According to r²SCAN+rVV10, the reaction MoCl5 → MoCl5* (between the inhibitors) at a full inhibitor layer of butylphosphonic acid (bound by BuPO3H2 → PC4H10O3* + ½ H2; 5.4 per nm²), less one molecule per cell, on clean Co(0001) (1.47 nm² cell) (remark: not checked against measurements; the adsorbed precursor is ionized, so this holds only at about one per cell; the inhibitors move aside, over an unknown barrier; the top may be a constrained point on the way into the layer) has an activation barrier relative to the adsorbed state of 1.04 eV.
At the transition-state theory on rev-vdW-DF2//r²SCAN+rVV10 level, the reaction AlCl3 → AlCl* + Cl* + Cl* at a full inhibitor layer of (dimethylamino)trimethylsilane (bound by SiMe3(NMe2) → SiC5H14N* + ½ H2; 2.0 per nm²), less one molecule per cell, on clean Mo(110) (1.54 nm² cell, gas at 10 Pa) (remark: not checked against measurements; an upper limit; with estimated vibrations) shows a log10 of the fraction of impinging molecules that react at 250 °C of 0.0.
According to transition-state theory on r²SCAN+rVV10, HfCl4 adsorbed on a full inhibitor layer of butylphosphonic acid (bound by BuPO3H2 → PC4H10O3* + ½ H2; 5.2 per nm²), less one molecule per cell, on clean c-TaN(100), distorted (1.54 nm² cell, gas at 10 Pa) (remark: not checked against measurements; the adsorbed precursor has a lower state, perhaps behind a barrier; the ideal slab's distortion is peculiar to this cell; the reference layer relaxed to a lower form; with estimated vibrations) has a log10 θ_eq of the intact molecule at 250 °C, neglecting reactions of -8.5.
At the transition-state theory on r²SCAN+rVV10 level, the reaction Ru(tmm)(CO)3 → C7H5O3Ru* + H* (by C-H scission; Ru(tmm)(CO)3 = tricarbonyl(trimethylenemethane)ruthenium) on clean Ta(110) (1.23 nm² cell, gas at 10 Pa) (remark: this method missed its lab check on sticking probabilities; the adsorbed molecule has a nearly broken bond) shows an E_a(from adsorbed state, 250 °C) in the Arrhenius rate law of 0.41 eV, a log10(A / s⁻¹) for the reaction from the adsorbed state at 250 °C of 13.2 and a lg(k/s⁻¹) for the reaction starting from the adsorbed state, 250 °C of 9.3.